First-principles data

YLa2K3Se6 (C2/m, #12) by r²SCAN+rVV10 -> E_f -2.08 eV atom⁻¹
SrRh6P4 (P-6m2) by DFT-r2SCAN -> average Bader volume of Sr 15.0 Å³, average Bader volume of Rh 14.8 Å³, average Bader volume of P 13.7 Å³
C14 Mn2Ta by DFT-r2SCAN -> ρλ figure of merit along the worst transport axis 27.1 ×10⁻¹⁶ Ω m²
La2CuAl7 (P4mm) by DFT-r2SCAN -> E_f -0.46 eV atom⁻¹